crystal & symmetry & system & method & remark & result \\
\hline
Mg2InN & No. 194 & temperature: 300, mass of: In, mass: 300.0 & Boltzmann equation in the hybrid HSE06, with In's mass set to 300 & without scattering by electrons; metallic, and in good metals electrons carry most of the heat; the lattice part leaves out scattering by electrons, so may be too high & mean lattice thermal conductivity at 300 K by the Boltzmann equation in HSE06, with one element's mass changed 7.54 W/(m K); lattice thermal conductivity in its best direction at 300 K by the Boltzmann equation in HSE06, with one element's mass changed 10.37 W/(m K); lattice thermal conductivity in its worst direction at 300 K by the Boltzmann equation in HSE06, with one element's mass changed 1.86 W/(m K); ratio of the best direction's lattice thermal conductivity to the worst's at 300 K by the Boltzmann equation in HSE06, with one element's mass changed 5.58; mean lattice thermal conductivity with one isotope of each element at 300 K by the Boltzmann equation in HSE06, with one element's mass changed 7.95 W/(m K); lattice thermal conductivity along a at 300 K by the Boltzmann equation in HSE06, with one element's mass changed 10.37 W/(m K) \\
Cs2Mg3Te4 & No. 72 & temperature: 300, mass of: Mg, mass: 72.0 & Boltzmann equation in the hybrid HSE06, with Mg's mass set to 72 & - & mean lattice thermal conductivity at 300 K by the Boltzmann equation in HSE06, with one element's mass changed 0.50 W/(m K); lattice thermal conductivity in its best direction at 300 K by the Boltzmann equation in HSE06, with one element's mass changed 0.64 W/(m K); lattice thermal conductivity in its worst direction at 300 K by the Boltzmann equation in HSE06, with one element's mass changed 0.33 W/(m K); ratio of the best direction's lattice thermal conductivity to the worst's at 300 K by the Boltzmann equation in HSE06, with one element's mass changed 1.96; mean lattice thermal conductivity with one isotope of each element at 300 K by the Boltzmann equation in HSE06, with one element's mass changed 0.51 W/(m K); mean width of the phonons, as a share of their frequency, at 300 K by the Boltzmann equation in HSE06, with one element's mass changed 2.78 % \\